Simulation summary

We ran HSE06@PBE on the (11-20) surface of CdHgS2 (P3m1) (6.2 Å film) and found that its valence band maximum below the vacuum level is 6.54 eV.